First-principles data

monoclinic HfO2 (P21/c), Al on Hf's site next to S on O's site, charge 0, spin 1/2, on the O site with 3 Hf at a mean 2.08 Å, about C1 symmetry, nucleus: Hf with 7 O at 2.04 to 2.27 Å, 3.53 Å from the atom with the most spin; DD-PBE0 on HSE06 geometries (remark: this charge is never the stable one); spin density integrated over the atom's Voronoi cell -0.002 electrons
HfZrO4 (HZO) (Pc), W-Sr pair (W_{Hf}–Sr_{Hf}), polar orthorhombic phase, Hf and Zr in alternate (001) planes, charge -2, spin 1, about C1 symmetry, nucleus: Hf with 7 O at 2.04 to 2.24 Å, 3.47 Å from the atom with the most spin; r2SCAN on HSE06 geometries; spin density integrated over the atom's Voronoi cell 0.005 electrons